{"compound": "As substituting for one Cu atom at a depth of 4.1 Å in Cu(111)", "method": "RPBE on rescaled rev-vdW-DF2 geometries", "remark": "the same calculation in rev-vdW-DF2 missed its lab check on pure metals", "substitution energy of As for Cu (As referenced to gas-phase AsH3 minus 3/2 H2, Cu to solid Cu) [eV]": -0.11}
{"compound": "IrSi(011) slab with one Ru atom substituted at the Ir site 0.8 Å below its Si-terminated surface", "system": "axes b < a < c", "method": "BEEF-vdW on rescaled rev-vdW-DF2 geometries", "remark": "the same calculation in rev-vdW-DF2 missed its lab check on pure metals", "E_sub (Ru replacing Ir, solid Ru and Ir as references) [eV]": 0.43, "E_segr from a like site at 3.5 Å depth to this site (negative if exothermic) [eV]": 0.12}
{"compound": "Al3Ti(110) slab with one Mo atom substituted at the Ti site 4.0 Å below its Al-terminated surface", "method": "RPBE on rescaled rev-vdW-DF2 geometries", "remark": "the same calculation in rev-vdW-DF2 missed its lab check on pure metals", "E_sub (Mo replacing Ti, solid Mo and Ti as references) [eV]": 0.13}
{"compound": "substitutional As on one Si site 1.4 Å below the Si-terminated NiSi2(111) surface", "method": "r2SCAN+rVV10 on rescaled rev-vdW-DF2 geometries", "remark": "the same calculation in rev-vdW-DF2 missed its lab check on pure metals", "substitution energy of As for Si (As referenced to gas-phase AsH3 minus 3/2 H2, Si to solid Si) [eV]": 0.58, "E_segr from a like site at 4.6 Å depth to this site (negative if exothermic) [eV]": 0.15}
{"compound": "Cu_Co in FM Co(0001) (site depth 1.9 Å)", "method": "r2SCAN+rVV10 on rescaled rev-vdW-DF2 geometries", "remark": "the same calculation in rev-vdW-DF2 missed its lab check on pure metals", "formation energy of substitutional Cu on the Co site, referenced to solid Cu and ferromagnetic solid Co [eV]": 0.58, "E_segr from a like site at 4.0 Å depth to this site (negative if exothermic) [eV]": 0.10}
{"compound": "Ru_Ni in FM Ni(100) (site depth 1.7 Å)", "method": "RPBE on rescaled rev-vdW-DF2 geometries", "remark": "the same calculation in rev-vdW-DF2 missed its lab check on pure metals", "formation energy of substitutional Ru on the Ni site, referenced to solid Ru and ferromagnetic solid Ni [eV]": 0.38, "E_segr from a like site at 5.2 Å depth to this site (negative if exothermic) [eV]": -0.06}
{"compound": "In substituting for one Rh atom at a depth of 4.3 Å in Al/Rh-terminated RhAl(110)", "method": "RPBE on rescaled rev-vdW-DF2 geometries", "remark": "the same calculation in rev-vdW-DF2 missed its lab check on pure metals", "substitution energy of In for Rh (In referenced to gas-phase InH3 minus 3/2 H2, Rh to solid Rh) [eV]": 2.24}
{"compound": "C_Si defect 0.5 Å beneath the Si/Ti-terminated (131) surface of C54 TiSi2", "system": "axes a < b < c", "method": "r2SCAN+rVV10 on rescaled rev-vdW-DF2 geometries", "remark": "the same calculation in rev-vdW-DF2 missed its lab check on pure metals; a host atom moved far off its site", "substitutional defect formation energy (μ_C from gaseous CH4 minus 2 H2, μ_Si from bulk solid Si) [eV]": 2.94, "E_segr from a like site at 4.6 Å depth to this site (negative if exothermic) [eV]": -1.31}
{"compound": "substitutional Ta on one Si site 4.5 Å below the Si-terminated CoSi2(111) surface", "method": "RPBE on rescaled rev-vdW-DF2 geometries", "remark": "the same calculation in rev-vdW-DF2 missed its lab check on pure metals; the thin clean slab is slightly more stable with its upper planes slid", "E_sub (Ta replacing Si, solid Ta and Si as references) [eV]": 0.52, "E_segr from a like site at 6.1 Å depth to this site (negative if exothermic) [eV]": 0.03}
{"compound": "Ti in place of one Mo atom 0.7 Å below the stepped Mo(321) surface", "method": "BEEF-vdW on rescaled rev-vdW-DF2 geometries", "remark": "the same calculation in rev-vdW-DF2 missed its lab check on pure metals", "E_sub (Ti replacing Mo, solid Ti and Mo as references) [eV]": -0.92, "E_segr from a like site at 4.0 Å depth to this site (negative if exothermic) [eV]": -0.11}
{"compound": "Zn substituting for one Rh atom at a depth of 5.2 Å in Rh(110)", "method": "rev-vdW-DF2", "remark": "this method missed its lab check on pure metals", "E_sub (Zn replacing Rh, solid Zn and Rh as references) [eV]": -0.47}
{"compound": "Al3Ta(110) slab with one Zn atom substituted at the Ta site 1.3 Å below its Al-terminated surface", "system": "Zn relaxes off the site", "method": "RPBE on rescaled rev-vdW-DF2 geometries", "remark": "the same calculation in rev-vdW-DF2 missed its lab check on pure metals", "E_sub (Zn replacing Ta, solid Zn and Ta as references) [eV]": 1.32, "E_segr from a like site at 4.0 Å depth to this site (negative if exothermic) [eV]": -0.44}